DFT results

crystal; case; theory; remark; min E_seg vs. substitutional solute in bulk TiSi2 (E_seg < 0: segregation favored) [eV]
Sn replacing Si at the (113) twin boundary in C54-phase TiSi2; one solute atom per 0.72 nm², with a the shortest axis and c the longest; DFT-PBEsol; not checked against measurements; -1.04